Computed values

Crystal, Case, Functional, Remark, Result
C_Ga near the Al2O3/GaN(0001) interface, 3.3 Å into the GaN from its (0001) gallium-face interface with Al2O3 (interface 1), r2SCAN, one site in one model; includes a wider rearrangement of the stack; involves a charge at which the stack's own anions bond to each other; an unsure charge correction; the same calculation in HSE06 missed its lab check, "E_t − E_v (+4/+3), GaN 0.11 eV; E_t − E_v (+3/+1), GaN 0.78 eV"
near-interface O vacancy in HfO2/GaN(0001), "0.8 Å inside the a-HfO2 layer, measured from interface 1 with the Ga-face (0001) of GaN", r2SCAN, one site in one model; includes a wider rearrangement of the stack; a lower structure may be missing; the same calculation in HSE06 missed its lab check, "E_t − E_v (+2/0), GaN 1.43 eV"
near-interface N vacancy in Si3N4/GaN(1-100), "distance into GaN from interface 2: 0.5 Å, first coordination shell of 3 Ga and 1 Si", HSE06, one site in one model; a metastable level; includes a wider rearrangement of the stack; involves a charge at which the stack's own anions bond to each other; not converged with the cell's size; this method missed its lab check, "E_t − E_v (+3/+2), GaN 1.75 eV; thermodynamic transition level (+3/+2), energy below the conduction band edge of GaN 1.46 eV; ε(+3/+2) − E_VBM, a-Si3N4 0.74 eV; E_CBM(a-Si3N4) − ε(+3/+2) 3.71 eV"
Ga at the Si site near the SiO2-on-GaN polar-face interfaces, "1.3 Å from the N-face GaN (000-1) interface (interface 2) into the amorphous SiO2, bonded to 1 N + 3 O", HISS, one site in one model; involves a charge at which the stack's own anions bond to each other; the same calculation in HSE06 missed its lab check, "E_t − E_v (+1/-1), GaN 1.43 eV"
near-interface O vacancy in Al2SiO5/GaN(0001), "1.1 Å inside the a-Al2SiO5 layer, measured from interface 2 with the N-face (000-1) of GaN", r2SCAN, one site in one model; one charge is only metastable; a lower structure may be missing; the same calculation in HSE06 missed its lab check, "E_t − E_v (+2/+1), GaN 2.43 eV"
interstitial H near the interface of pseudomorphic Al0.5Ga0.5N on GaN(0001), "0.1 Å into the Al0.5Ga0.5N from interface 2, the N face, (000-1), of GaN against Al0.5Ga0.5N, bonded to 1 Ga + 1 N at charge +1, bonded to 2 Al + 1 Ga at charge -1", HISS, one site in one model; a metastable level in HSE06; the same calculation in HSE06 missed its lab check, "E_t − E_v (0/-1), GaN 2.10 eV"
V_Ga near the interface of pseudomorphic Al0.25Ga0.75N on GaN(0001), "GaN (0001) Ga-face against Al0.25Ga0.75N, interface 1, 1.0 Å into GaN, site bonded to 4 N", HSE06, one site in one model; the defect moves or rebonds away from this site; this method missed its lab check, "E_t − E_v (+3/0), GaN 0.83 eV; thermodynamic transition level (+3/0), energy below the conduction band edge of GaN 2.38 eV; E_t − E_v (+3/0), Al0.25Ga0.75N 1.06 eV; thermodynamic transition level (+3/0), energy below the conduction band edge of Al0.25Ga0.75N 2.66 eV"